DFT results

Si2Cl6(ads) on clean Co(0001), associative (non-dissociative) adsorption at 1.19 nm⁻²
functional: r²SCAN+rVV10
remark: at best metastable, as a reacted form is lower in r2SCAN+rVV10
shortest nonbonded Cl···Co distance between adsorbate Cl and surface Co: 3.18 Å
largest Δd(Si-Si) on adsorption: 0.036 Å
largest Si-Cl bond length change upon adsorption: 0.007 Å